First-principles data

crystal & space group & system & theory & remark & calculated widest gap near the Fermi level [eV] \\
\hline
FrYO2 & P63/mmc & neutral O interstitial, 32-atom cell & RS-DDH & doubtful & 2.281 \\
Rb2As2SSe3 & P1 & Ge substituting for As (site 1 of 2), 1 in 8 & DFT (PBEsol) & doubtful & 0.716 \\